First-principles data

Within r2SCAN+rVV10, C5H14Cl2N2O3Pt (P-1) is found to have an effective mass of electrons of 17.00 mₑ. NbCoBaO₅ (No. 15) was studied in r2SCAN+U shifted to the HSE06 gap, where its long-wavelength limit of the optical refractive index n∞ equals 2.18, its ion-clamped dielectric constant equals 4.73, its n at 589 nm equals 2.30, its long-wavelength birefringence equals 0.112, its birefringence Δn at 589 nm equals 0.165 and its Abbe coefficient equals 10. Within r²SCAN, Sr3Pd2Ge3 (Cmcm) is found to have an absorption cross section per unit volume of a small sphere in water from 400 to 700 nm of 26 μm²/μm³ and an absorption cross section per unit volume of a small sphere in water from 700 to 1350 nm of 7.7 μm²/μm³. Within r²SCAN, Ga₂ZnMo (No. 139) is found to have an unscreened free-carrier plasma energy ħω_p of 2.15 eV, a smallest eigenvalue of the unscreened plasma frequency tensor of 2.03 eV, a lowest plasmon energy of 16.56 eV, a threshold photon energy ħω_ib for interband absorption of 0.40 eV, a solar absorptivity of the opaque material of 54 % and a T_vis of a 10 nm film of 19 %. PtY₂GeSi (No. 12) was studied in r²SCAN, where its net magnetization equals 0.10 μ_B/atom. RuMgSi (No. 62) was studied in r²SCAN, where its mean atomic volume equals 15.3 Å^3/atom. Ti₅CaO₁₁ (No. 62) was studied in r²SCAN, where its B/G equals 2.41, its longitudinal sound velocity vL equals 8.58 km/s, its transverse wave speed cT equals 4.43 km/s, its Debye-averaged speed of sound equals 4.96 km/s, its Debye temp. equals 648 K and its theoretical minimum κL equals 1.9 W/(m·K). Within r²SCAN, Nb₂ZrSb (No. 63) is found to have a stiffness coefficient c44 of 51.2 GPa, a stiffness coefficient c55 of 105 GPa and a stiffness coefficient c66 of 46.4 GPa. Within r2SCAN+rVV10, SnIn₂BiSe₄ (No. 10) is found to have a reflectivity (450 nm) of 57 %, a reflectivity (550 nm) of 55 %, a reflectivity (633 nm) of 57 % and a reflectivity (650 nm) of 58 %. Within r2SCAN+U, infinite-layer CuCaO₂ is found to have an E_above_hull of 13 meV atom⁻¹ and a density ρ of 4.82 g/cc. Within r2SCAN+rVV10, K2RuONI5 (Pnma) is found to have a formation energy per atom of -0.84 eV/atom. Within r²SCAN, AgPd₈Ni₂ (No. 12) is found to have a theoretical electronic band gap of 0.00 eV. Within r2SCAN+rVV10, CeAg₂RbCl₈ (No. 2) is found to have an electron effective mass at 12° from the a axis of 1.1 mₑ and an electron effective mass along a direction 8° from [111] of 13 mₑ. Within r²SCAN, Mg4RhGe (C2/c) is found to have an unscreened free-carrier plasma energy ħω_p of 3.21 eV, a smallest eigenvalue of the unscreened plasma frequency tensor of 2.88 eV, a lowest plasmon energy of 12.03 eV, a plasmonic figure of merit −ε′/ε″ at 633 nm of 0.18, a solar absorptivity of the opaque material of 42 % and a T_vis of a 10 nm film of 24 %. Within r²SCAN, TiMnPt6 (P4/mmm) is found to have a magnitude of ms(Mn) with SOC of 4.16 μ_B, a magnitude of ms(Pt) with SOC of 0.15 μ_B and a total spin mag. moment incl. SO coupling of 5.00 μB per formula unit. Within HSE06, Hg₃GeO₄ (No. 1) is found to have a theoretical minimum direct band gap of 3.28 eV, a theoretical electronic band gap Eg with SOC included of 2.79 eV and a theoretical direct band gap with SOC of 3.27 eV.